Simulation summary

Compound; Space group; Case; Method; Result
GaSn3Zr5; P6_3/mcm; -; the bands' velocities (r2SCAN, with PBEsol's spin-orbit correction); r2SCAN plasma frequency 2.71 eV
chalcopyrite AlCuTe2; -; -; r2SCAN; "modulus of rigidity 27 GPa; Young's modulus of elasticity 70 GPa"
AlGe5NiY2; Amm2; -; r2SCAN; "modulus of rigidity 56 GPa; Young's modulus of elasticity 139 GPa"
CdCu2S3SeSi; Cm; -; r2SCANh; calculated band gap 1.97 eV
inverse spinel MgGa2O4; Imma; -; r2SCAN+rVV10; net magnetization 0.00 μB/atom
Cu2MgO8P2; P1; -; r2SCAN+U; "site magnetic moment (max.) 0.76 μB; magnetisation μ0M 0.00 T; energy of the lowest non-ferromagnetic order relative to the ferromagnetic state -4 meV per magnetic atom"
Al4AsBi3; P-43m; temperature: 900, bands: hse06, carriers: electrons, doping: 19; strained cells' levels (r2SCAN, without spin-orbit coupling); CBM deformation potential E_def 5.9 eV
CN3Zr4; R-3m; species: O2; r2SCAN; "negative of the reaction energy for O2 uptake 9.03 eV per molecule; relative mass taken up as O2 in the first step 7.6 %"
AgGaSe4Zn2; I-42m; temperature: 300; Boltzmann equation in PET-MAD, on a structure that the potential relaxed and DFT didn't; "average κL at room temperature (MLIP, BTE) 3.07 W/(m·K); lattice contribution to the thermal conductivity at room temperature, maximum over all directions (Boltzmann transport, machine-learnt potential) 3.19 W/(m·K); Boltzmann-transport lattice thermal conductivity κl along the poorest-conducting direction at room temperature from a machine-learned force field 2.82 W/(m·K); anisotropy factor κ_lat(max)/κ_lat(min) at room temperature from the BTE with MLIP force constants 1.13; mean phonon thermal conductivity κph at room temperature for isotopically pure material (Boltzmann transport, machine-learned force field) 3.10 W/(m·K); mean relative phonon linewidth at room temperature (BTE, machine-learning potential) 2.19 %"
S3Sr2Zn; Pnma; -; MPB, on r2SCAN+rVV10 with the gap of HSE06; short-wavelength limit of anomalous group-velocity dispersion in a waveguide 692 nm
Ge3NaPt; I4mm; -; the Boltzmann equation for a metal (on r2SCAN's electron-phonon coupling, with PBEsol's spin-orbit correction); "electron MFP at room temperature (r²SCAN, incl. SOC correction if any) 3.9 nm; phonon-limited electrical resistivity at room temperature (r2SCAN, including any spin-orbit correction) 47.60 micro-ohm cm; r2SCAN square-wire resistivity ρ (w = 8 nm, T = 300 K, any SOC correction included) 63.9 micro-ohm cm; r2SCAN Drude scattering time τ of electrons at room temperature, including any SOC correction 4.7 fs; resistivity anisotropy ρ_max/ρ_min (r2SCAN, with any spin-orbit correction) 1.13; minimum over directions of the phonon-limited resistivity ρ at room temperature (r2SCAN, with SOC correction if any) 45.83 micro-ohm cm"
chalcopyrite As2CdSi; -; temperature: 300, mass of: Cd, mass: 28.1; Boltzmann equation in r2SCAN, with Cd's mass set to 28.1; "directionally averaged κL at room temperature from the r2SCAN phonon BTE with one element's mass altered 15.78 W/(m·K); lattice thermal conductivity along the most conductive direction at room temperature (BTE, r2SCAN, atomic mass of one element changed) 16.56 W/(m·K); minimum over directions of the lattice thermal conductivity κl at room temperature from r2SCAN Boltzmann transport with mass substitution on one element 14.22 W/(m·K); lattice thermal conductivity anisotropy κ_max/κ_min at room temperature with one element's mass changed (BTE, r2SCAN) 1.16; isotopically pure average lattice thermal conductivity at room temperature (r2SCAN, BTE, one element's mass changed) 15.88 W/(m·K); mean phonon Γ/ω at room temperature (r2SCAN BTE, atomic mass of one species altered) 0.71 %"
GeO3Si; R-3; -; HSE06+D3; enthalpy of formation -2.18 eV/atom
CaRu3Ta2; P-3m1; -; r2SCAN; net magnetization 0.00 μB/atom
IrV3O9; C2/c; -; HSE06; calculated band gap 1.66 eV
AgGaMgTe3; C222_1; -; r2SCAN+rVV10; "mass per unit volume 5.19 g cm⁻³; energy relative to competing phases 15 meV per atom; cohesion energy 3.12 eV/atom"